First-principles data

We ran DFT (r2SCAN) on Ca_Ga in zincblende gallium(III) arsenide (F-43m) (charge state -1) and found that its shortest Ca–As distance around Ca (×4) is 2.73 angstrom and its spring constant along the Ca–As axis for each of the 4 nearest As atoms is 6.0 eV/Å².